Calculated properties

formula & symmetry & system & functional & E_form [eV atom⁻¹] & observed \\
\hline
Sr3Co2O5 & C2/m & - & r2SCAN+U & -2.27 & - \\
Ta6Ni4C5 & P4/mmm & no spin & r²SCAN & -0.49 & - \\
NpFe2Ge2 & C2/m & - & r²SCAN & -0.34 & - \\
Cs2MnBr6 & Fm-3m & - & r2SCAN+U & -1.36 & - \\
LuMn4Si2H2 & P4_2/mnm & - & r²SCAN & -0.37 & - \\
VO & R-3m & - & r2SCAN+U & -2.09 & VO (Fm-3m): formation enthalpy -100 kcal/mol (298 K) \\
Ba4Fe3GeO12 & Im-3 & - & GGA-PBE & -1.95 & - \\
CsCu3CdF12 & R3m & - & r²SCAN & -2.01 & - \\
LiCa2AuN2 & P4_2/mnm & - & r²SCAN & -0.76 & - \\
Sr2SnTe3 & Pmn2_1 & - & r2SCAN+rVV10 & -1.43 & - \\
Ca2I2O7 & C2/m & - & r²SCAN & -1.47 & - \\
RbMnBr3 & Pm-3m & - & r²SCAN & -1.55 & - \\